compound & space group & system & method & remark & result \\
\hline
baddeleyite-type HfO2 & - & nickel on the hafnium site, defect conc. 1E20/cm3, q = -2, 2 unpaired e⁻, excl. free-carrier scattering & HSE06 (partly with r²SCAN force constants) + T-matrix and Boltzmann transport & the same calculation in r2SCAN missed its lab check on dopants that give free carriers; the defect's scattering is probably a little low; leaves out scattering by the defect's spin or reorientation; the host's anharmonic force constants fit less well than usual & defect contribution to the mean phonon scattering rate at 1.5 THz 3.9 ns⁻¹; defect contribution to the mean phonon scattering rate at 2 THz 14 ns⁻¹; defect contribution to the mean phonon scattering rate at 3 THz 56 ns⁻¹; defect contribution to the mean phonon scattering rate at 4 THz 65 ns⁻¹; defect contribution to the mean phonon scattering rate at 6 THz 61 ns⁻¹; defect contribution to the mean phonon scattering rate at 8 THz 84 ns⁻¹ \\
beta-Ga2O3 & No. 12 & niobium on the gallium site, Ga(oct) site, q = +1, 1 unpaired electron, phonon scattering by free carriers omitted, 1×10^20 cm^-3 defects & r²SCAN + T-matrix and Boltzmann transport & this method missed its lab check on dopants that give free carriers; the defect's scattering is probably a little low; leaves out scattering by the defect's spin or reorientation; the longest shear waves are probably too slow & defect contribution to the mean phonon scattering rate at 1 THz 0.11 ns⁻¹ \\